{"formula": "Rb₂MgCaF₆", "sg": "Fm3̄m, #225", "xc": "PBE+D3", "volume per atom [Å^3/atom]": 16.0}